Calculated properties

ωB97M-V//ωB97X-D3(BJ) predicts that gaseous WBr2 (name: tungsten dibromide) (remark: not checked against measurements; a ground state's spin is unsure) has an EA_ad of 2.00 eV and an anion VDE of 2.22 eV.

PBE0-D3(BJ)//ωB97X-D3(BJ) predicts that gaseous BMe2Br (name: bromodimethylborane) (remark: not checked against measurements; the ion is at best metastable) has an EA_ad of -0.14 eV and an anion VDE of 0.75 eV.

CCSD(T)//ωB97X-D3(BJ) predicts that gaseous OsO4 (name: osmium tetroxide) (remark: not checked against measurements) has an EA_ad of 2.13 eV.

CCSD(T)//ωB97X-D3(BJ) predicts that gaseous MoF2 (name: molybdenum difluoride) (remark: not checked against measurements; a ground state's spin is unsure) has an EA_ad of 1.43 eV and an anion VDE of 2.00 eV.

ωB97M-V//ωB97X-D3(BJ) gives gaseous CoOI (name: iodooxocobalt) (remark: not checked against measurements) an EA_ad of 3.02 eV.

CCSD(T)//ωB97X-D3(BJ) predicts that gaseous MoF2(OH) (name: difluoro(hydroxo)molybdenum) (remark: not checked against measurements; a ground state's spin is unsure) has an EA_ad of 1.04 eV and an anion VDE of 1.13 eV.

ωB97M-V//ωB97X-D3(BJ) predicts that gaseous CF2BrCFBr (remark: not checked against measurements) has an EA_ad (anion is a loosely bound fragment complex) of 2.92 eV.

r²SCAN-D4//ωB97X-D3(BJ) predicts that gaseous SbFBr (name: bromofluoroantimony) (remark: not checked against measurements; a ground state's spin is unsure) has an EA_ad of 1.57 eV and an anion VDE of 1.65 eV.

ωB97M-V//ωB97X-D3(BJ) gives gaseous CH3NNH2 (remark: not checked against measurements; the ion is at best metastable) an EA_ad of -0.16 eV.

CCSD(T)//ωB97X-D3(BJ) predicts that gaseous SiH2(iPr) (name: dihydrido(isopropyl)silicon) has an EA_ad of 1.28 eV.

PBE0-D3(BJ)//ωB97X-D3(BJ) gives gaseous CN (name: cyano radical) (remark: this method's mean absolute error is over its lab check's limit) an EA_ad of 3.89 eV.

r²SCAN-D4//ωB97X-D3(BJ) gives gaseous SbBr2 (name: antimony dibromide) (remark: not checked against measurements; a ground state's spin is unsure) an EA_ad of 1.99 eV and an anion VDE of 3.37 eV.

B2GP-PLYP-D3(BJ)//ωB97X-D3(BJ) predicts that gaseous Rh(allyl) (name: (allyl)rhodium) (remark: not checked against measurements; more diffuse functions might bind the anion more) has an EA_ad of 0.23 eV and an anion VDE of 0.21 eV.

CCSD(T)//ωB97X-D3(BJ) gives gaseous Si(iBu)Cl2 (name: dichloro(isobutyl)silicon) an EA_ad of 2.25 eV.

CCSD(T)//ωB97X-D3(BJ) gives gaseous SeOBr (name: bromooxoselenium) (remark: not checked against measurements; a ground state's spin is unsure) an EA_ad of 2.24 eV and an anion VDE of 4.01 eV.

PBE0-D3(BJ)//ωB97X-D3(BJ) gives gaseous AlCl(NH2)2 (name: diamidochloroaluminium) (remark: not checked against measurements; the ion is at best metastable) an EA_ad of 0.09 eV and an anion VDE of 1.33 eV.